Computed values

## A15 V3Si (Pm-3n), +2% biaxial strain in the (001) plane, other dimensions held
r²SCAN results
density of states within about 0.2 eV of the Fermi energy: 1.373 states/eV per atom

## Mn₃GeC (Pm-3m)
PBE results
density of states within about 0.2 eV of the Fermi energy: 0.681 states/eV per atom
spin polarization near the Fermi level: -35.62 %
highest spin magnetic moment among all atomic sites: 1.026 Bohr magnetons

## Ba2CaOsO6 (Fm-3m)
LDA results
density of states within about 0.2 eV of the Fermi energy: 0.646 states/eV per atom
spin polarization near the Fermi level: 31.98 %
highest spin magnetic moment among all atomic sites: 0.610 Bohr magnetons

## Li-Pd compound LiPd₇ (Fm-3m)
PBEsol results
density of states within about 0.2 eV of the Fermi energy: 1.472 states/eV per atom
Hill shear modulus: 59.05 GPa
Hill Young's modulus E_H: 159.4 GPa
stiffness matrix element C11: 225.2 GPa
stiffness matrix element C12: 152.7 GPa
stiffness matrix element C44: 81.84 GPa

## rock-salt TiC (Fm-3m), at 12 GPa
LDA results
density of states within about 0.2 eV of the Fermi energy: 0.145 states/eV per atom

## lithium actinium mercury germanide LiAc₄HgGe₂ (R-3m), [0001] axis strained uniaxially by +3%
r²SCAN results
density of states within about 0.2 eV of the Fermi energy: 0.867 states/eV per atom

## Fe-Co-Pt-Ni compound FeCoPtNi (Pmmm)
PBEsol results
density of states within about 0.2 eV of the Fermi energy: 0.715 states/eV per atom
spin polarization near the Fermi level: -41.38 %
highest spin magnetic moment among all atomic sites: 2.844 Bohr magnetons

## CdI2-type germanium diselenide, in the unit cell of SnSe₂
rev-vdW-DF2 results
remark: doubtful
density of states within about 0.2 eV of the Fermi energy: 0.332 states/eV per atom